Cu2GeSe3 (No. 157), neutral selenium vacancy (next to 2 Cu and 2 Ge), 36-site supercell by r2SCAN+SOC -> DOS near EF (about ±0.4 eV) 0.334 states/eV per atom
Hf4SnAsN2 (No. 187) by r2SCAN (remark: doubtful) -> DOS near EF (about ±0.4 eV) 0.358 states/eV per atom
ZrS (No. 129), bromine on the sulfur site, substitution level 1/16 by HISS -> DOS near EF (about ±0.4 eV) 0.419 states/eV per atom
YNi2GeP (No. 107), neutral germanium vacancy, 25-site supercell by LDA -> DOS near EF (about ±0.4 eV) 0.609 states/eV per atom
SrCaAuSi3 (Fmmm) by AM05 -> DOS near EF (about ±0.4 eV) 0.230 states/eV per atom
RhPt5Zn6 (P2/m) by r2SCAN+rVV10 -> DOS near EF (about ±0.4 eV) 0.267 states/eV per atom
Pt5InBi (P4/mmm), neutral Pt vacancy (12-fold site), 28-atom cell by r2SCAN+SOC -> DOS near EF (about ±0.4 eV) 0.412 states/eV per atom
NbVAl6 (P4/mmm), neutral Al vacancy (next to 8 Al, 2 Nb and 2 V), 32-atom cell by r2SCAN+SOC -> DOS near EF (about ±0.4 eV) 0.411 states/eV per atom
Ti2Pt3Pd3 (No. 194) by r2SCAN+SOC -> DOS near EF (about ±0.4 eV) 0.363 states/eV per atom
Cs2WSBr5 (No. 107) by TM (remark: doubtful: the average over energy may be far from the value at the Fermi level itself, and can even change the other way) -> DOS near EF (about ±0.4 eV) 0.409 states/eV per atom
PtPd3In4 (No. 146), neutral antisite palladium on the indium sublattice (next to 6 In, 6 Pd and 1 Pt), 32-site supercell by vdW-DF -> DOS near EF (about ±0.4 eV) 0.389 states/eV per atom
La5InAl4 (P4/mmm), neutral Al vacancy (site 2 of 2), 40-atom cell by HSE12s -> DOS near EF (about ±0.4 eV) 0.470 states/eV per atom
Hf4C3Sb (No. 194), boron on the carbon site (site 1 of 2), substitution level 1/18 by SG4 (remark: doubtful) -> DOS near EF (about ±0.4 eV) 0.319 states/eV per atom
Hf4MoWSi4 (P4/m) by PBEsol -> DOS near EF (about ±0.4 eV) 0.350 states/eV per atom, Hill-averaged shear modulus GH 123.4 GPa, E_VRH 303.7 GPa, highest Γ-point phonon frequency of the simulation cell 465.6 1/cm, energy of mixing ΔE_mix (reference states: Hf2WSi2 and Hf2MoSi2, both in space group P4/mbm) -0.213 meV per atom, Voigt-Reuss-Hill Poisson ratio ν_VRH 0.231
Ti6Rh7Al16 (No. 225) by HSE06 -> DOS near EF (about ±0.4 eV) 0.401 states/eV per atom
Ca2MgCu3As4 (P-4m2), Zn substituting for Cu (4-fold site), 1 in 12 by PBEsol -> DOS near EF (about ±0.4 eV) 0.139 states/eV per atom
TaTi5C4Si2 (No. 164), neutral tantalum vacancy, 48-site supercell by optB88-vdW -> DOS near EF (about ±0.4 eV) 0.315 states/eV per atom
Hf4ZrS8Te2 (No. 156), neutral sulfur vacancy (site 4 of 8), 45-site supercell by r2SCAN -> DOS near EF (about ±0.4 eV) 0.306 states/eV per atom
TaV2W3 (No. 123), molybdenum on the tungsten site (next to 8 V and 6 W), substitution level 1/12 by r2SCAN+D3(BJ)-ATM -> DOS near EF (about ±0.4 eV) 0.798 states/eV per atom
Zr3Pt2PdAlIn2 (No. 38) by LDA -> DOS near EF (about ±0.4 eV) 0.437 states/eV per atom
In4Ga2N5As (No. 1), neutral gallium interstitial, 24-site supercell by BEEF-vdW (remark: doubtful: a label or description may not fit the structure that was computed) -> DOS near EF (about ±0.4 eV) 0.159 states/eV per atom
anti-ThCr2Si2-type La2BiO2 by r2SCAN+D3(BJ)+SOC -> DOS near EF (about ±0.4 eV) 0.177 states/eV per atom
TaWMo2 (No. 123) by r2SCAN+SOC -> DOS near EF (about ±0.4 eV) 0.452 states/eV per atom
HfTi5Si4 (P4/m) by PBEsol -> DOS near EF (about ±0.4 eV) 0.737 states/eV per atom, energy of mixing ΔE_mix (reference states: Hf3Si2 and Ti3Si2, both in space group P4/mbm) 16.85 meV per atom
Hf4IrZn3 (Pmmm), neutral Hf vacancy (next to 6 Hf, 2 Ir and 6 Zn), 32-atom cell by MS-B86bl -> DOS near EF (about ±0.4 eV) 0.524 states/eV per atom
ScTi2Ir9 (No. 123), neutral iridium vacancy (site 1 of 4), 48-site supercell by HSEsol -> DOS near EF (about ±0.4 eV) 0.630 states/eV per atom
Fe2Pt3Ni3 (No. 47), neutral hydrogen in an interstitial position, 32-site supercell by r2SCAN+rVV10 -> DOS near EF (about ±0.4 eV) 0.627 states/eV per atom, spin polarisation near the Fermi level -60.23 %, total spin magnetic moment of the cell 41.13 μB, maximum spin magnetic moment on a single atom 3.436 μB
purple plague (AuAl2) (Fm-3m), Cd substituting for Al, 1 in 16 by r2SCAN -> DOS near EF (about ±0.4 eV) 0.292 states/eV per atom
Nb4WGe3 (C2/c), neutral W vacancy, 32-atom cell by HSE06 (remark: doubtful: the average over energy may be far from the value at the Fermi level itself, and can even change the other way) -> DOS near EF (about ±0.4 eV) 0.461 states/eV per atom
WMo2VTe8 (No. 25) by r2SCAN+rVV10 -> DOS near EF (about ±0.4 eV) 0.322 states/eV per atom, spin polarisation near the Fermi level -16.73 %, maximum spin magnetic moment on a single atom 1.238 μB
Cr8Ru5 (No. 166) by HSE06 -> DOS near EF (about ±0.4 eV) 0.698 states/eV per atom
V2ReMoS8 (No. 25), neutral sulfur vacancy (next to 2 Re and 1 V), 24-site supercell by HSE06 (remark: doubtful: the cells may be in different spin or electronic states, so their differences needn't come from the stated change) -> DOS near EF (about ±0.4 eV) 0.204 states/eV per atom